Simulation summary

| Crystal | Symmetry | System | Method | Result |
|---|---|---|---|---|
| NbNi6Si | P-6m2 | on the lattice of NbNi6Ga | r²SCAN | mean distance to the nearest neighbour 2.498 Å; mean distance from the Si site to its 12 nearest neighbours 2.534 Å |
| Mg2TiGeO6 | C2/m | on the lattice of Mg2SiGeO6 | r²SCAN | mean distance to the nearest neighbour 1.905 Å; mean distance from the Ti site to its 6 nearest neighbours 1.917 Å |